AlAg2Li (Fm-3m) by r2SCAN -> total magnetic moment per atom 0.0 μB/atom
TaCsF6 (Fm-3m) by PBE -> total magnetic moment per atom 0.0 μB/atom
TaInSe2 (P-6m2) by r2SCAN -> total magnetic moment per atom 0.0 μB/atom
Zr2Fr5Br2F11 (I4/mmm) by r2SCAN -> total magnetic moment per atom 0.0 μB/atom
CdVBr4 (P2/m) by r2SCAN -> total magnetic moment per atom 0.0 μB/atom
Ni3Mg (Pm-3m) by r2SCAN -> total magnetic moment per atom 0.4 μB/atom
TaRhGe (Pnma) by r2SCAN -> total magnetic moment per atom 0.0 μB/atom
Si3TeO8 (C2) by r2SCAN -> total magnetic moment per atom 0.0 μB/atom